Simulation summary

Compound & Space group & Case & Theory & Bulk elastic modulus [GPa] \\
\hline
BaPbHgO2Cl2 & Cm & - & r²SCAN & 36 \\
hexagonal TiPdAl & P6$_{3}$/mmc & - & SG4 & 151 \\
tetragonal Bi$_{3}$O$_{4}$At & P4/mmm & - & PET-MAD-S 1.6 (machine-learned potential) & 67 \\
TlLuTe2 & P63/mmc & on the lattice of CsLuTe2 & CAM-B3LYP+SOC & 18 \\
Zr3TiBi4 & P3m1 & - & PBEsol & 89 \\
Fe3CuO & Pm-3m & - & r²SCAN & 118 \\
Ta5W4Ru & P4/mmm & - & PBEsol & 268 \\
orthorhombic Mg$_{3}$CdO$_{4}$ & Cmmm & - & r²SCAN & 159 \\